Calculations on tetragonal PdNd₂BaO₅ in P4/mbm with GW (G0W0 from r2SCAN) (remark: 4f levels left out) yield a calculated band gap of 4.2 eV. With r2SCAN+rVV10, we obtain for NpPuBr5 in P21/m a formation energy of -1.9 eV/atom.